First-principles data

Task: estimate the DFT (r2SCAN) result for orthorhombic Ag2Pt2Ca5 (Cmce).
Answer: CIELAB lightness 77, a* coordinate in CIELAB color space -2, CIELAB b* 6 and C* (CIELAB color) 6

Task: estimate the DFT (r2SCAN) result for tetragonal Ga3Au4CuBa2 (P-4m2).
Answer: CIELAB lightness 84, a* coordinate in CIELAB color space -1, CIELAB b* 4 and C* (CIELAB color) 4